compound	space group	system	method	result
(010)-oriented Pb₃SSeTe surface	P2₁/m, No. 11	d_slab = 8.7 Å	HSE06 hybrid DFT	VBM depth below vacuum 5.10 eV
Ti-Cu-Al compound Ti₆Cu₅Al	P4mm, No. 99	neutral Al_Ti defect (site 5 of 6), supercell of 48 atoms	r2SCAN+rVV10	electronic density of states near the Fermi level (within about 0.4 eV) 0.521 states/eV per atom